Calculated properties

Q: What does r2SCAN+rVV10 give for the P21/c monoclinic phase of ZrO₂ with Ti dopants occupying 25% of cation sites (fully relaxed Zr₂₄Ti₈O₆₄ supercell, one special quasi-random structure) (remark: not checked against measurements)?
A: The bulk modulus (Voigt–Reuss–Hill average) is 154 GPa and the Hill shear modulus, GH is 79 GPa.

Task: estimate the GGA-PBEsol result for Hf₀.₅Zr₀.₅O₂ (polar orthorhombic Pca2₁) doped with Sr on 3.12% of the cation sublattice and charge-balanced by vacancies on 1.56% of O sites (fully relaxed Zr₁₆Hf₁₅SrO₆₃ supercell, one special quasi-random structure) (remark: not checked against measurements).
Answer: bulk modulus (Voigt–Reuss–Hill average) 204 GPa and Hill shear modulus, GH 101 GPa

Q: What does r2SCAN meta-GGA give for Pca2₁ Hf₀.₅Zr₀.₅O₂ with 9.38% Ce on the cation sites (fully relaxed Zr₁₅Hf₁₄Ce₃O₆₄ supercell, one special quasi-random structure) (remark: not checked against measurements)?
A: The bulk modulus (Voigt–Reuss–Hill average) is 209 GPa and the Hill shear modulus, GH is 103 GPa.

Task: estimate the r2SCAN+rVV10 result for monoclinic HfO₂, space group P21/c, with Al on 12.5% and Ta on 12.5% of cation sites (fully relaxed Hf₂₄Al₄Ta₄O₆₄ supercell, one special quasi-random structure) (remark: not checked against measurements).
Answer: bulk modulus (Voigt–Reuss–Hill average) 217 GPa and Hill shear modulus, GH 97 GPa

Task: estimate the HSE06 hybrid DFT result for polar orthorhombic (Pca21) HfO2 with Al on 12.5% of the cation sites, Si on 6.25% of the cation sites and compensating vacancies on 3.12% of the O sites (stress-free, one quasi-random Hf26Al4Si2O62 cell) (remark: not checked against measurements; the polar phase is strongly distorted; uncertain, as one strain is very soft).
Answer: bulk modulus (Voigt–Reuss–Hill average) 168 GPa and Hill shear modulus, GH 69 GPa

Task: estimate the DFT-LDA result for Pca2₁ ZrO₂ with Sr on 3.12% and Mo on 3.12% of the cation sites (fully relaxed Zr₃₀SrMoO₆₄ supercell, one special quasi-random structure) (remark: not checked against measurements).
Answer: bulk modulus (Voigt–Reuss–Hill average) 209 GPa and Hill shear modulus, GH 103 GPa

Task: estimate the r2SCAN+rVV10 result for polar orthorhombic (Pca21) ZrO2 with La on 3.12% of the cation sites and Cl on 1.56% of the anion sites (stress-free, one quasi-random Zr31LaO63Cl cell) (remark: not checked against measurements).
Answer: bulk modulus (Voigt–Reuss–Hill average) 199 GPa and Hill shear modulus, GH 103 GPa

Task: estimate the r2SCAN+rVV10 result for HfO₂:Nb,N (P21/c monoclinic) with 3.12% cation-site Nb and 1.56% anion-site N (fully relaxed Hf₃₁NbO₆₃N supercell, one special quasi-random structure) (remark: not checked against measurements).
Answer: bulk modulus (Voigt–Reuss–Hill average) 196 GPa and Hill shear modulus, GH 104 GPa

Task: estimate the r2SCAN+rVV10 result for polar orthorhombic (Pca21) HfO2 with Ce on 3.12% of the cation sites (stress-free, one quasi-random Hf31CeO64 cell) (remark: not checked against measurements).
Answer: bulk modulus (Voigt–Reuss–Hill average) 227 GPa and Hill shear modulus, GH 119 GPa

Task: estimate the DFT-LDA result for polar orthorhombic (Pca21) HfO2 with Lu on 12.5% of the cation sites and Nb on 12.5% of the cation sites (stress-free, one quasi-random Hf24Lu4Nb4O64 cell) (remark: not checked against measurements).
Answer: bulk modulus (Voigt–Reuss–Hill average) 225 GPa and Hill shear modulus, GH 113 GPa

Task: estimate the HSE06 hybrid DFT result for Pca2₁ ZrO₂ with Sc on 12.5% and Ta on 12.5% of the cation sites (fully relaxed Zr₂₄Sc₄Ta₄O₆₄ supercell, one special quasi-random structure) (remark: not checked against measurements).
Answer: bulk modulus (Voigt–Reuss–Hill average) 192 GPa and Hill shear modulus, GH 106 GPa

Task: estimate the DFT-LDA result for polar orthorhombic (Pca21) ZrO2 with Ni on 6.25% of the cation sites and compensating vacancies on 3.12% of the O sites (stress-free, one quasi-random Zr30Ni2O62 cell) (remark: not checked against measurements; the gap is narrow, which makes responses unsure).
Answer: bulk modulus (Voigt–Reuss–Hill average) 207 GPa and Hill shear modulus, GH 85 GPa

Task: estimate the GGA-PBEsol result for polar orthorhombic (Pca21) Hf0.5Zr0.5O2 with Yb on 12.5% of the cation sites and compensating vacancies on 3.12% of the O sites (stress-free, one quasi-random Hf14Zr14Yb4O62 cell) (remark: not checked against measurements).
Answer: bulk modulus (Voigt–Reuss–Hill average) 205 GPa and Hill shear modulus, GH 87 GPa

Q: What does r2SCAN+rVV10 give for t-HfO₂ (space group P42/nmc) with 6.25% Ce placed in adjacent cation planes in turn, the planes perpendicular to c of the polar phase (Hf₃₀Ce₂O₆₄ supercell, zero stress) (remark: not checked against measurements)?
A: The bulk modulus (Voigt–Reuss–Hill average) is 204 GPa and the Hill shear modulus, GH is 70 GPa.

Task: estimate the r2SCAN meta-GGA result for Hf₀.₅Zr₀.₅O₂ (polar orthorhombic Pca2₁) doped with Sm on 12.5% of the cation sublattice and charge-balanced by vacancies on 3.12% of O sites (fully relaxed Hf₁₄Zr₁₄Sm₄O₆₂ supercell, one special quasi-random structure) (remark: not checked against measurements; the polar phase is strongly distorted).
Answer: bulk modulus (Voigt–Reuss–Hill average) 194 GPa and Hill shear modulus, GH 87 GPa

Q: What does HSE06 hybrid DFT give for Hf₀.₅Zr₀.₅O₂ (polar orthorhombic Pca2₁) doped with Mn on 3.12% of the cation sublattice and charge-balanced by vacancies on 1.56% of O sites (fully relaxed Zr₁₆Hf₁₅MnO₆₃ supercell, one special quasi-random structure) (remark: not checked against measurements)?
A: The bulk modulus (Voigt–Reuss–Hill average) is 209 GPa and the Hill shear modulus, GH is 106 GPa.